Calculated properties

Within TASK on r2SCAN geometries, ZnO:Ge (P63mc, [Ge] = 2.6×10²¹ cm⁻³, 6.25% of Zn sites) (supercell with periodic neutral dopants, lattice constants from r2SCAN for the undoped host, m site, no spin-orbit) (remark: not checked against measurements) is found to have a shift on doping of the fourth-lowest level into which the valence band edge splits of 0.389 eV and a spectral weight of the fourth-lowest level into which the valence band edge splits of 8 %. Si3Ge (P-4m2) with Mn on 2.08% of the Si sites (7.5×10²⁰ cm⁻³) (ordered alloy, periodic array of neutral dopants, site beside 2 Si and 2 Ge, at the undoped r2SCAN lattice, site symmetry mm2, no spin-orbit coupling) was studied in LAK on r2SCAN geometries (remark: not checked against measurements; another form is close in energy, and other methods may prefer it; its carriers are neither clearly free nor bound; the valence band edge is ill-defined), where its shift on doping of the fourth-lowest level into which the valence band edge splits (majority spin) equals 0.762 eV and its spectral weight of the fourth-lowest level into which the valence band edge splits (majority spin) equals 21 %.